First-principles data

crystal  symmetry  method  result
AgGeIrO<sub>6</sub>  C2/c  r2SCAN  magnitude of m<sub>s</sub>(Ag) with SOC 0.29 μB; magnitude of m<sub>s</sub>(Ir) with SOC 0.74 μB
WFeRh<sub>2</sub>  I4/mmm  r2SCAN  magnitude of m<sub>s</sub>(W) with SOC 0.24 μB; magnitude of m<sub>s</sub>(Fe) with SOC 2.95 μB; magnitude of m<sub>s</sub>(Rh) with SOC 0.15 μB; net μ<sub>spin</sub> (SOC) 2.84 μB per formula unit
Mn<sub>2</sub>Au<sub>8</sub>In  C2/m  r2SCAN  magnitude of m<sub>s</sub>(Mn) with SOC 4.26 μB
Mg<sub>2</sub>RhIrO<sub>8</sub>  Cmmm  r2SCAN  magnitude of m<sub>s</sub>(Rh) with SOC 0.72 μB; net μ<sub>spin</sub> (SOC) 1.97 μB per formula unit
Bi4MnSe7  Cm  r2SCAN+rVV10  magnitude of m<sub>s</sub>(Mn) with SOC 4.33 μB
Li2PdNpO6  R3  r2SCAN  magnitude of m<sub>s</sub>(Np) with SOC 0.95 μB; net μ<sub>spin</sub> (SOC) 0.95 μB per formula unit
Cs<sub>2</sub>VAt<sub>5</sub>  Fmm2  r2SCAN+rVV10  magnitude of m<sub>s</sub>(V) with SOC 2.15 μB
Ca2CdNpO6  R3  r2SCAN  magnitude of m<sub>s</sub>(Np) with SOC 0.95 μB
La<sub>2</sub>OsO<sub>5</sub>  I4/m  r2SCAN  magnitude of m<sub>s</sub>(Os) with SOC 0.51 μB
Rb3Bi2NpSe6  C2/m  r2SCAN+rVV10  magnitude of m<sub>s</sub>(Np) with SOC 3.60 μB
Tl<sub>2</sub>CoCl<sub>4</sub>  P2<sub>1</sub>/m  r2SCAN+U+rVV10  magnitude of m<sub>s</sub>(Co) with SOC 2.56 μB
Rb<sub>2</sub>NaCmF<sub>6</sub>  I4/m  r2SCAN  Cm spin moment magnitude (with SOC) 6.17 μB; net μ<sub>spin</sub> (SOC) 6.83 μB per formula unit
CeAcB<sub>12</sub>  P4/mmm  r2SCAN  magnitude of m<sub>s</sub>(Ce) with SOC 0.99 μB
BaCmCl<sub>5</sub>  C2/c  r2SCAN+rVV10  Cm spin moment magnitude (with SOC) 6.55 μB; net μ<sub>spin</sub> (SOC) 6.84 μB per formula unit
K<sub>3</sub>Pa<sub>3</sub>PuTe<sub>8</sub>  R-3m  r2SCAN+rVV10  magnitude of m<sub>s</sub>(Pa) with SOC 1.21 μB; magnitude of m<sub>s</sub>(Pu) with SOC 4.97 μB
PuIr<sub>2</sub>  Fd-3m  r2SCAN  magnitude of m<sub>s</sub>(Pu) with SOC 4.42 μB
HfZrFeSi<sub>2</sub>  C2/m  r2SCAN  magnitude of m<sub>s</sub>(Fe) with SOC 1.64 μB
CsKNp<sub>2</sub>O<sub>7</sub>  P4/mmm  r2SCAN+U  magnitude of m<sub>s</sub>(Np) with SOC 0.93 μB
MnIr<sub>3</sub>  Pmmm  r2SCAN  magnitude of m<sub>s</sub>(Mn) with SOC 3.47 μB
WMo<sub>4</sub>Cr  P4/mmm  r2SCAN  magnitude of m<sub>s</sub>(Cr) with SOC 0.92 μB; net μ<sub>spin</sub> (SOC) 0.39 μB per formula unit
CsCr<sub>3</sub>Te<sub>5</sub>  C2/m  r2SCAN+rVV10  magnitude of m<sub>s</sub>(Te) with SOC 0.17 μB; net μ<sub>spin</sub> (SOC) 9.10 μB per formula unit
K<sub>2</sub>CdU<sub>2</sub>Se<sub>6</sub>  C2/m  r2SCAN+rVV10  magnitude of m<sub>s</sub>(U) with SOC 1.88 μB; net μ<sub>spin</sub> (SOC) 3.78 μB per formula unit
RbCeSnSe<sub>3</sub>  P2<sub>1</sub>/m  r2SCAN+rVV10  magnitude of m<sub>s</sub>(Ce) with SOC 1.00 μB; net μ<sub>spin</sub> (SOC) 0.99 μB per formula unit
Al2BiTe4  I4/m  r2SCAN+rVV10  magnitude of m<sub>s</sub>(Bi) with SOC 0.40 μB
Tl2Cu3(AsF6)F6  R-3m  r2SCAN+rVV10  magnitude of m<sub>s</sub>(Cu) with SOC 0.54 μB; net μ<sub>spin</sub> (SOC) 2.00 μB per formula unit
Cs2OsBr5Cl  I4mm  r2SCAN+rVV10  magnitude of m<sub>s</sub>(Os) with SOC 1.05 μB
CuPuCl<sub>6</sub>  C2/m  r2SCAN+rVV10  magnitude of m<sub>s</sub>(Cu) with SOC 0.58 μB; magnitude of m<sub>s</sub>(Pu) with SOC 3.70 μB; net μ<sub>spin</sub> (SOC) 2.86 μB per formula unit
Na<sub>2</sub>PbUCl<sub>8</sub>  P2/m  r2SCAN+U  magnitude of m<sub>s</sub>(U) with SOC 1.75 μB; net μ<sub>spin</sub> (SOC) 1.89 μB per formula unit
Zn<sub>2</sub>NpI<sub>8</sub>  C2/m  r2SCAN+rVV10  magnitude of m<sub>s</sub>(Np) with SOC 3.05 μB
Rb<sub>2</sub>AlPu<sub>3</sub>O<sub>12</sub>  C2/m  r2SCAN+U  magnitude of m<sub>s</sub>(O) with SOC 0.09 μB
MnNpSe<sub>3</sub>  Cmcm  r2SCAN  magnitude of m<sub>s</sub>(Mn) with SOC 4.23 μB; magnitude of m<sub>s</sub>(Np) with SOC 3.16 μB; net μ<sub>spin</sub> (SOC) 7.88 μB per formula unit
Tl<sub>4</sub>MnI<sub>7</sub>  P2<sub>1</sub>/m  r2SCAN+U+rVV10  magnitude of m<sub>s</sub>(Mn) with SOC 4.52 μB; net μ<sub>spin</sub> (SOC) 4.97 μB per formula unit